According to r²SCAN, rutile GeO2:Nb (P42/mnm) with Nb_Ge on 2.08% of Ge sites, 7.5×10²⁰ cm⁻³ (neutral dopants on a regular lattice, r2SCAN cell of the dopant-free crystal, SOC off) (remark: not checked against measurements) has a Nb character of the CBM of 0.5 % and a conduction band edge spin splitting (minority minus majority) of 0.003 eV.